compound & space group & functional & result \\
\hline
Ti$_{2}$WAl & No. 123 & LDA & C13 114.2 GPa; C33 228.0 GPa; C44 83.76 GPa; isotropic Poisson ratio (VRH) 0.293; longitudinal sound speed in the polycrystalline material 5.661 km s⁻¹; S-wave velocity of the polycrystalline material 3.064 km s⁻¹ \\
Ag$_{3}$BiSe$_{4}$ & No. 12 & AM05 & mean atomic volume 22 Å^3/atom \\